{"compound": "ferroelectric LiTaO3", "space_group": "R3c", "system": "Co on Li's site", "method": "HSE06", "dNN(Co–O) at q = +6 [Å]": 1.78, "Co displacement from the ideal lattice site, charge state +6 [Å]": 0.36, "dNN(Co–O) at q = +4 [Å]": 1.83, "Co displacement from the ideal lattice site, charge state +4 [Å]": 0.35, "dNN(Co–O) at q = +3 [Å]": 1.87, "Co displacement from the ideal lattice site, charge state +3 [Å]": 0.33}
{"compound": "pristine surface of amorphous InGaZnO₄", "system": "F atom (bonded to C; F-C 1.34 Å; one of 3 alike) of intact adsorbed hexafluoroacetylacetone (enol), adsorbate coverage of 0.86 per nm²", "method": "PBEsol ΔSCF on r²SCAN+rVV10 geometries", "remark": "not checked against measurements; one small patch, and a learned potential made the glass; at best metastable, as a reacted form is lower; a bond of the surface opens", "F 1s binding energy shift with respect to F bonded to C in Hhfac vapor, average of 3 like atoms [eV]": -1.03}